First-principles data

PET-OMAD-S+D3(BJ) (machine-learned potential) predicts that a neutral P vacancy (next to 2 B) in BGa3NP3 [Amm2] (32-atom host supercell, chemical potentials taken from the elemental phases) has an E_form of 3.72 eV. DFT-r2SCAN gives a neutral Ar interstitial in AgSn2TeSe3 [R-3m] (28-atom cell) (remark: doubtful: a reported test of magnetic order or of stability may not show what is said of it) a density of states within about 0.4 eV of the Fermi energy of 0.274 states/eV per atom. DFT-r2SCAN predicts that a (11-20)-oriented surface of AsGa4NP2 [P3m1] (9.3 Å thick) (remark: doubtful: the cells may differ in a second way, such as a distortion that only some of them made, so their differences needn't come from the stated change) has a calculated E_g (direct) of 1.386 eV. DFT-HSE06 gives S substituting for N in Y4AlSiNO8 [P21/c] (1 in 4) a lattice constant a of 7.681 Å, a cell parameter along the b axis of 10.43 Å, a lattice constant c of 10.82 Å, an average nearest-neighbor distance at the 2-coordinate dopant site of 2.235 Å and a relative change in volume per atom of 1.545 %. SG4 predicts that a slab cut parallel to the (100) plane of Ag3Au2 (thickness ≈ 10 Å, Cd substituted for the outermost Ag) has a work function Φ of 4.38 eV. DFT-PBEsol predicts that a (100)-oriented surface of AuSnSrZn2 [I4mm] (4.4 Å thick) has a density of states within about 0.2 eV of the Fermi energy of 0.430 states/eV per atom. MS-B86bl gives V substituting for Nb in NbPd2Al3 [P4/mmm] (1 in 4) a density of states within about 0.4 eV of the Fermi energy of 0.385 states/eV per atom. DFT-PBEsol gives a neutral Ta vacancy in Ru6TaTi [P4/mmm] (supercell of 32 atoms) a density of states within about 0.4 eV of the Fermi energy of 1.240 states/eV per atom.